HfO$_{2}$-covered Si(001), O atom (bonded to 3 Hf at 2.04 to 2.07 Å; 2.6 Å from the defect's centre; 3.6 Å into the amorphous HfO2 from the interface) at an O vacancy (charge 0; 5.3 Å into the amorphous HfO2 from the interface) in a stack / HSE06 (remark: one small model of the interface) / intrinsic-atomic-orbital (IAO) charge of O (ground state): -0.73 e
SiO$_{2}$-covered Ge(001), O atom (bonded to 1 P at 1.61 Å and 1 Si at 1.64 Å with an angle of 140°; bonded to the added P; 0.8 Å into the amorphous SiO2 from the interface) at a Ge dangling bond (backed by two Ge and one O) with P in place of the Ge (charge 0; 0.6 Å into the Ge from the interface) in a stack / HSE06 (remark: one small model of the interface) / intrinsic-atomic-orbital (IAO) charge of O (ground state): -0.83 e
N-incorporated SiO$_{2}$ on the polar surfaces of 4H-SiC, O atom (bonded to 1 H at 0.97 Å and 2 Si at 1.77 to 1.80 Å; bonded to the added H; 0.9 Å into the amorphous SiO2 from the interface at the Si face (0001) of 4H-SiC) at interstitial H (charge +1; 1.4 Å into the amorphous SiO2 from the interface at the Si face (0001) of 4H-SiC) in a stack / HSE06 (remark: one small model of the interface) / intrinsic-atomic-orbital (IAO) charge of O (ground state): -0.73 e
amorphous Al$_{2}$O$_{3}$ on an amorphous SiO$_{2}$ substrate, O atom (bonded to 1 H at 0.96 Å and 1 Si at 1.61 Å with an angle of 117°; bonded to the added H; 1.8 Å into the amorphous SiO2 from the interface) at interstitial H (charge +1; 2.3 Å into the amorphous SiO2 from the interface) in a stack / HSE06 (remark: one small model of the interface; includes a wider rearrangement of the stack) / intrinsic-atomic-orbital (IAO) charge of O (ground state): -0.82 e
amorphous Al$_{2}$O$_{3}$ on an amorphous In$_{3}$GaZn$_{2}$O$_{8}$ substrate, O atom (bonded to 1 H at 0.97 Å and 2 Al at 1.79 to 1.85 Å; bonded to the added H; 3.8 Å into the amorphous Al2O3 from the interface) at an O vacancy with added H (charge +3; 4.7 Å into the amorphous Al2O3 from the interface) in a stack / HSE06 (remark: one small model of the interface; includes a wider rearrangement of the stack; atoms move off their sites; the passivant doesn't stay bonded at the defect) / intrinsic-atomic-orbital (IAO) charge of O (ground state): -0.77 e
amorphous HfO$_{2}$ on an amorphous InGa$_{3}$Zn$_{2}$O$_{8}$ substrate, O atom (bonded to 1 H at 0.97 Å and 1 Ga at 1.88 Å with an angle of 107°; bonded to the added H; 6.2 Å into the amorphous InGa3Zn2O8 from the interface) at an O vacancy with added 2 H (charge +4; 6.2 Å into the amorphous InGa3Zn2O8 from the interface) in a stack / HSE06 (remark: one small model of the interface; includes a wider rearrangement of the stack; atoms move off their sites; the passivant doesn't stay bonded at the defect) / intrinsic-atomic-orbital (IAO) charge of O (ground state): -0.85 e
monoclinic HfO2(001) on amorphous SiO2, O atom (bonded to 1 O at 1.45 Å and 2 Hf at 2.23 to 2.31 Å; 2.8 Å from the defect's centre; 1.6 Å into the monoclinic HfO2 from the interface) at an O vacancy with 2 Al in place of 2 Hf beside it (charge +2; 1.2 Å into the monoclinic HfO2 from the interface) in a stack / HSE06 (remark: one small model of the interface; atoms move off their sites) / intrinsic-atomic-orbital (IAO) charge of O (ground state): -0.42 e
amorphous Al$_{2}$O$_{3}$ on an amorphous InGaZnO$_{4}$ substrate, O atom (bonded to 1 H at 1.00 Å and 3 Ga at 1.95 to 2.12 Å; bonded to the added H; 4.1 Å into the amorphous InGaZnO4 from the interface) at N on O's site with added H (charge +6; 3.7 Å into the amorphous InGaZnO4 from the interface) in a stack / HSE06 (remark: one small model of the interface; includes a wider rearrangement of the stack; an unsure alignment; atoms move off their sites) / intrinsic-atomic-orbital (IAO) charge of O (ground state): -0.69 e
amorphous Hf$_{0.5}$Zr$_{0.5}$O$_{2}$ on an amorphous SiO$_{2}$ substrate, O atom (bonded to 1 H at 0.96 Å, 1 Si at 1.68 Å and 1 Hf at 2.24 Å; bonded to the added H; 1.6 Å into the amorphous SiO2 from the interface) at interstitial H (charge +1; 2.0 Å into the amorphous SiO2 from the interface) in a stack / HSE06 (remark: one small model of the interface) / intrinsic-atomic-orbital (IAO) charge of O (ground state): -0.78 e
Al$_{2}$O$_{3}$/Al$_{0.25}$Ga$_{0.75}$N(0001) stack, O atom (bonded to 3 Al at 1.79 to 1.83 Å; 3.2 Å from the defect's centre; 2.9 Å into the amorphous Al2O3 from the interface at the Ga face (0001) of Al0.25Ga0.75N) at a Ga dangling bond (backed by three N) with added F (charge 0; 0.2 Å into the Al0.25Ga0.75N from the interface at the Ga face (0001) of Al0.25Ga0.75N) in a stack / HSE06 (remark: one small model of the interface; the glass has partly ordered) / intrinsic-atomic-orbital (IAO) charge of O (ground state): -0.89 e
amorphous Al2O3 on SnO(001), O atom (bonded to 1 H at 0.98 Å and 2 Al at 1.78 to 1.94 Å; bonded to the added H; 1.1 Å into the amorphous Al2O3 from the interface) at a regular Sn-Al bond with added H (charge +1; 0.3 Å into the SnO from the interface) in a stack / HSE06 on HSE06+D3(BJ) geometries (remark: one small model of the interface; the passivant doesn't stay bonded at the defect; the named bond stays whole, and another breaks) / intrinsic-atomic-orbital (IAO) charge of O (ground state): -0.78 e
Al2O3 on In-terminated InP(001), O atom (bonded to 2 Al at 1.80 to 1.81 Å and 1 In at 2.25 Å; 2.3 Å from the defect's centre; 1.1 Å into the amorphous Al2O3 from the interface) at an In dangling bond (backed by two P and one O) (charge +1; 0.6 Å into the InP from the interface) in a stack / HSE06 (remark: one small model of the interface; the defect has rebonded away from its first site) / intrinsic-atomic-orbital (IAO) charge of O (ground state): -0.87 e
a-HfO$_{2}$ on monolayer MoS$_{2}$, O atom (bonded to 3 Hf at 2.02 to 2.13 Å; 1.8 Å from the defect's centre; 3.3 Å into the amorphous HfO2 from the interface) at an O vacancy (charge +2; 4.2 Å into the amorphous HfO2 from the interface) in a stack / HSE06 on HSE06+D3(BJ) geometries (remark: one small model of the interface) / intrinsic-atomic-orbital (IAO) charge of O (ground state): -0.76 e
SiO$_{2}$/Si$_{0.75}$Ge$_{0.25}$(001) strained to Si, O atom (bonded to 2 Si at 1.62 to 1.65 Å with an angle of 132°; 3.1 Å from the defect's centre; 1.5 Å into the amorphous SiO2 from the interface) at a Si dangling bond (backed by two Si and one Ge, a centre of the Pb family) (charge 0; spin moment 1 μB; 0.9 Å into the Si0.75Ge0.25 from the interface) in a stack / HSE06 (remark: one small model of the interface; the alloy is an ordered stand-in) / intrinsic-atomic-orbital (IAO) charge of O (ground state): -0.91 e